Computed values

Task: estimate the PBEsol result for CuAu-ordered GaAlN2.
Answer: a 3.142 Å, c-axis lattice parameter 4.423 Å, mass per unit volume 4.744 g cm⁻³ and mean NN distance 1.908 Å

Q: What does PBE give for orthorhombic Hf3TiC4 in Cmmm, #65 (applied [010]–[100] shear of +4.5%)?
A: The D(E) averaged from about 0.2 eV below to about 0.2 eV above E_F is 0.143 states/eV per atom, the strain-induced change in total energy is 12.58 meV per atom and the σ_shear is 7.457 GPa.

Q: What does LDA give for GeZnO2 in P3m1 (on the lattice of CdZnO2) (remark: doubtful)?
A: The m_e* is 0.75 m_e.

Q: What does PBEsol give for rhombohedral Ga2PAs in R-3m, #166?
A: The formation energy from the elements is -0.06 eV per atom.

Q: What does r2SCAN give for rock-salt PbSe in Fm-3m?
A: The m_e* is 0.15 m_e.
Experimentally, it has an electron mass of 0.07 m_e (300 K).

Task: estimate the SevenNet-l3i5 (machine-learned potential) result for hexagonal Li2Ni3NbO8 in P63mc, #186 ((0001) in-plane biaxial strain of -1.5%).
Answer: strain-induced change in total energy 2.686 meV per atom and ⟨σ_∥⟩ (tension positive) -2.802 GPa

Task: estimate the MACE-MPA-0 (machine-learned potential) result for monoclinic HfTi3O8 in P2, #3 (uniaxial strain ∥ [001]: -2%).
Answer: strain-induced change in total energy 3.267 meV per atom and longitudinal stress in uniaxial tension (+) or compression (−) -4.706 GPa

Q: What does PBEsol give for cubic Pb2YNbO6 in Fm-3m, #225 (remark: doubtful)?
A: The hole effective mass m_h* harmonically averaged over directions is 1.468 m_e.